Computed values

According to DFT-PBEsol, MgCd4S5 (I-4) has a C<sub>13</sub> of 53.98 GPa, a C<sub>33</sub> of 73.41 GPa, a C<sub>44</sub> of 26.24 GPa, a VRH Poisson's ratio of 0.367, an isotropic aggregate V<sub>P</sub> of 4.395 km/s and a S-wave velocity of the polycrystalline material of 2.014 km/s.
At the DFT-PBEsol level, ordered LiBa<sub>0.5</sub>Ca<sub>0.5</sub>P (P-3m1, #164) shows a C<sub>13</sub> of 28.08 GPa, a C<sub>33</sub> of 73.65 GPa, a C<sub>44</sub> of 37.64 GPa, a VRH Poisson's ratio of 0.203, an isotropic aggregate V<sub>P</sub> of 5.416 km/s and a S-wave velocity of the polycrystalline material of 3.307 km/s.
At the DFT (LDA) level, W<sub>2</sub>RuPt (P4/mmm, #123) shows a C<sub>13</sub> of 239.9 GPa, a C<sub>33</sub> of 577.7 GPa, a C<sub>44</sub> of 233.6 GPa, a VRH Poisson's ratio of 0.271, an isotropic aggregate V<sub>P</sub> of 5.643 km/s and a S-wave velocity of the polycrystalline material of 3.163 km/s.
According to DFT-PBEsol, YNi<sub>2</sub>Zn (R-3m, #166) has a C<sub>13</sub> of 56.05 GPa, a C<sub>33</sub> of 131.9 GPa, a C<sub>44</sub> of 31.31 GPa, a free-carrier plasma energy averaged over all directions of 4.745 eV, an intraband plasma frequency ω<sub>p</sub> (E ∥ ab) of 5.360 eV and a c-axis unscreened plasma energy of 3.176 eV.
According to DFT-PBEsol, ordered CsYS<sub>1.5</sub>Te<sub>0.5</sub> (P3m1, #156) has a C<sub>13</sub> of 24.05 GPa, a C<sub>33</sub> of 80.57 GPa, a C<sub>44</sub> of 23.77 GPa, a VRH Poisson's ratio of 0.254, an isotropic aggregate V<sub>P</sub> of 3.982 km/s and a S-wave velocity of the polycrystalline material of 2.287 km/s.
According to rVV10, Sc2Se2Te (R3m) has a C<sub>13</sub> of 15.17 GPa, a C<sub>33</sub> of 49.91 GPa, a C<sub>44</sub> of 12.05 GPa and a VRH Poisson's ratio of 0.258.
According to vdW-DF-cx, CaAu2In (P4/mmm) has a C<sub>13</sub> of 64.88 GPa, a C<sub>33</sub> of 103.2 GPa, a C<sub>44</sub> of 35.93 GPa, a VRH Poisson's ratio of 0.332, an isotropic aggregate V<sub>P</sub> of 3.278 km/s and a S-wave velocity of the polycrystalline material of 1.645 km/s.
At the DFT-PBEsol level, ScVN<sub>2</sub> (R-3m, #166) shows a C<sub>13</sub> of 159.3 GPa, a C<sub>33</sub> of 522.3 GPa, a C<sub>44</sub> of 208.2 GPa, a free-carrier plasma energy averaged over all directions of 4.197 eV, an intraband plasma frequency ω<sub>p</sub> (E ∥ ab) of 4.562 eV and a c-axis unscreened plasma energy of 3.352 eV.
At the DFT-HSE06 level, Pt<sub>2</sub>AgGa (P4/mmm, #123) shows a C<sub>13</sub> of 135.4 GPa, a C<sub>33</sub> of 214.4 GPa, a C<sub>44</sub> of 63.12 GPa, a VRH Poisson's ratio of 0.345, an isotropic aggregate V<sub>P</sub> of 4.003 km/s and a S-wave velocity of the polycrystalline material of 1.945 km/s.
According to DFT-r2SCAN, V2Ga (I4/mmm) has a C<sub>13</sub> of 112.4 GPa, a C<sub>33</sub> of 266.5 GPa, a C<sub>44</sub> of 116.8 GPa, a VRH Poisson's ratio of 0.272, an isotropic aggregate V<sub>P</sub> of 6.519 km/s and a S-wave velocity of the polycrystalline material of 3.648 km/s.
At the DFT-PBEsol level, Al<sub>2</sub>SnTe (I-42d, #122) shows a C<sub>13</sub> of 34.16 GPa, a C<sub>33</sub> of 67.88 GPa, a C<sub>44</sub> of 29.22 GPa, a VRH Poisson's ratio of 0.282, an isotropic aggregate V<sub>P</sub> of 4.285 km/s and a S-wave velocity of the polycrystalline material of 2.361 km/s.
According to DFT-PBEsol, BeCu<sub>2</sub>SiTe<sub>4</sub> (I-4, #82) has a C<sub>13</sub> of 48.26 GPa, a C<sub>33</sub> of 88.43 GPa, a C<sub>44</sub> of 41.46 GPa, a VRH Poisson's ratio of 0.282, an isotropic aggregate V<sub>P</sub> of 4.264 km/s and a S-wave velocity of the polycrystalline material of 2.348 km/s.
At the DFT-HSE06 level, LiSr2CuO4 (P4/mmm) shows a C<sub>13</sub> of 37.69 GPa, a C<sub>33</sub> of 189.7 GPa, a C<sub>44</sub> of 47.37 GPa, a VRH Poisson's ratio of 0.273, an isotropic aggregate V<sub>P</sub> of 5.922 km/s and a S-wave velocity of the polycrystalline material of 3.308 km/s.
According to DFT-PBEsol, NaRhS2 (R-3m) has a C<sub>13</sub> of 44.60 GPa, a C<sub>33</sub> of 79.11 GPa, a C<sub>44</sub> of 29.13 GPa, a VRH Poisson's ratio of 0.286, an isotropic aggregate V<sub>P</sub> of 5.152 km/s and a S-wave velocity of the polycrystalline material of 2.821 km/s.
According to DFT-PBEsol, ordered Ga<sub>0.5</sub>Al<sub>0.5</sub>P (R3m, #160) has a C<sub>13</sub> of 34.31 GPa, a C<sub>33</sub> of 183.0 GPa, a C<sub>44</sub> of 39.05 GPa, a VRH Poisson's ratio of 0.250, a Vickers hardness H<sub>V</sub> from an empirical formula of 7.073 GPa and an isotropic aggregate V<sub>P</sub> of 6.622 km/s.
According to DFT-PBEsol, Ac<sub>2</sub>SH<sub>4</sub> (R-3m, #166) has a C<sub>13</sub> of 33.69 GPa, a C<sub>33</sub> of 119.2 GPa, a C<sub>44</sub> of 29.30 GPa, a VRH Poisson's ratio of 0.260, an isotropic aggregate V<sub>P</sub> of 4.127 km/s and a S-wave velocity of the polycrystalline material of 2.352 km/s.
At the DFT-PBEsol level, FeIr2Cd3 (P4/mmm) (remark: not the ground state) shows a C<sub>13</sub> of 155.9 GPa, a C<sub>33</sub> of 196.2 GPa, a C<sub>44</sub> of 101.9 GPa, a highest spin moment of any atom of 2.753 μ_B and a VRH Poisson's ratio of 0.378.
At the DFT-HSE06 level, Y2RuAl (P4/mmm) shows a C<sub>13</sub> of 62.16 GPa, a C<sub>33</sub> of 107.4 GPa, a C<sub>44</sub> of 59.52 GPa, a VRH Poisson's ratio of 0.253, an isotropic aggregate V<sub>P</sub> of 5.122 km/s and a S-wave velocity of the polycrystalline material of 2.946 km/s.
According to DFT-PBEsol, Mg4ZnS5 (R-3m) has a C<sub>13</sub> of 45.13 GPa, a C<sub>33</sub> of 154.6 GPa, a C<sub>44</sub> of 50.03 GPa, a VRH Poisson's ratio of 0.240, an isotropic aggregate V<sub>P</sub> of 6.917 km/s and a S-wave velocity of the polycrystalline material of 4.043 km/s.
According to DFT (LDA), KPS<sub>2</sub> (P-3m1, #164) has a C<sub>13</sub> of 33.19 GPa, a C<sub>33</sub> of 109.0 GPa, a C<sub>44</sub> of 34.22 GPa, a VRH Poisson's ratio of 0.240, an isotropic aggregate V<sub>P</sub> of 6.181 km/s and a S-wave velocity of the polycrystalline material of 3.616 km/s.
According to DFT-PBEsol, ordered AlAs<sub>0.5</sub>Sb<sub>0.5</sub> (I-42d, #122) has a C<sub>13</sub> of 47.11 GPa, a C<sub>33</sub> of 91.91 GPa, a C<sub>44</sub> of 43.28 GPa, a VRH Poisson's ratio of 0.272, a Vickers hardness H<sub>V</sub> from an empirical formula of 5.044 GPa and an isotropic aggregate V<sub>P</sub> of 5.157 km/s.
At the DFT-PBEsol level, MgCu<sub>2</sub>SiS<sub>4</sub> (I-42m, #121) shows a C<sub>13</sub> of 69.30 GPa, a C<sub>33</sub> of 101.8 GPa, a C<sub>44</sub> of 40.93 GPa, a VRH Poisson's ratio of 0.340, an isotropic aggregate V<sub>P</sub> of 5.960 km/s and a S-wave velocity of the polycrystalline material of 2.935 km/s.
According to DFT-PBEsol, ZnIn<sub>2</sub>SiO<sub>6</sub> (R3, #146) has a C<sub>13</sub> of 59.64 GPa, a C<sub>33</sub> of 183.1 GPa, a C<sub>44</sub> of 46.69 GPa, a VRH Poisson's ratio of 0.304, an isotropic aggregate V<sub>P</sub> of 5.816 km/s and a S-wave velocity of the polycrystalline material of 3.084 km/s.
At the DFT-PBEsol level, ordered Mg<sub>0.6</sub>Zn<sub>0.4</sub>O (R-3m, #166) shows a C<sub>13</sub> of 90.72 GPa, a C<sub>33</sub> of 323.8 GPa, a C<sub>44</sub> of 75.34 GPa, a VRH Poisson's ratio of 0.271, an isotropic aggregate V<sub>P</sub> of 7.644 km/s and a S-wave velocity of the polycrystalline material of 4.284 km/s.
At the DFT-HSE06 level, Mg2LaHgP3 (P63/mmc) shows a C<sub>13</sub> of 30.23 GPa, a C<sub>33</sub> of 109.4 GPa, a C<sub>44</sub> of 24.59 GPa, a VRH Poisson's ratio of 0.275, an isotropic aggregate V<sub>P</sub> of 4.878 km/s and a S-wave velocity of the polycrystalline material of 2.719 km/s.
According to DFT-PBEsol, Pb7S2Se2Te3 (R-3m) has a C<sub>13</sub> of 39.79 GPa, a C<sub>33</sub> of 71.81 GPa, a C<sub>44</sub> of 47.13 GPa, a VRH Poisson's ratio of 0.261, an isotropic aggregate V<sub>P</sub> of 3.303 km/s and a S-wave velocity of the polycrystalline material of 1.878 km/s.
At the DFT-PBEsol level, PdInO<sub>2</sub> (R-3m, #166) shows a C<sub>13</sub> of 111.8 GPa, a C<sub>33</sub> of 409.9 GPa, a C<sub>44</sub> of 26.76 GPa, a free-carrier plasma energy averaged over all directions of 3.390 eV, an intraband plasma frequency ω<sub>p</sub> (E ∥ ab) of 4.107 eV and a c-axis unscreened plasma energy of 0.867 eV.
According to DFT-PBEsol, ordered CaGe<sub>0.5</sub>Si<sub>0.5</sub>N<sub>2</sub> (I-4, #82) has a C<sub>13</sub> of 99.74 GPa, a C<sub>33</sub> of 119.4 GPa, a C<sub>44</sub> of 96.29 GPa, a VRH Poisson's ratio of 0.286, an isotropic aggregate V<sub>P</sub> of 7.429 km/s and a S-wave velocity of the polycrystalline material of 4.068 km/s.
According to DFT-PBEsol, Mo2IrZn (P4/mmm) has a C<sub>13</sub> of 213.6 GPa, a C<sub>33</sub> of 351.9 GPa, a C<sub>44</sub> of 99.20 GPa and a VRH Poisson's ratio of 0.380.
According to DFT-r2SCAN, MoNi2Al (P4/mmm) has a C<sub>13</sub> of 181.1 GPa, a C<sub>33</sub> of 266.3 GPa, a C<sub>44</sub> of 154.8 GPa, a VRH Poisson's ratio of 0.301, an isotropic aggregate V<sub>P</sub> of 6.522 km/s and a S-wave velocity of the polycrystalline material of 3.482 km/s.
At the DFT-PBEsol level, HfGe<sub>3</sub>Si<sub>2</sub>N<sub>8</sub> (R3m, #160) shows a C<sub>13</sub> of 138.8 GPa, a C<sub>33</sub> of 439.3 GPa, a C<sub>44</sub> of 106.7 GPa, a VRH Poisson's ratio of 0.286, an isotropic aggregate V<sub>P</sub> of 7.774 km/s and a S-wave velocity of the polycrystalline material of 4.254 km/s.
According to DFT-PBEsol, Na<sub>3</sub>Ba<sub>3</sub>P<sub>2</sub>Sb (P-62m, #189) has a C<sub>13</sub> of 20.97 GPa, a C<sub>33</sub> of 72.74 GPa, a C<sub>44</sub> of 27.17 GPa, a VRH Poisson's ratio of 0.218, an isotropic aggregate V<sub>P</sub> of 3.945 km/s and a S-wave velocity of the polycrystalline material of 2.368 km/s.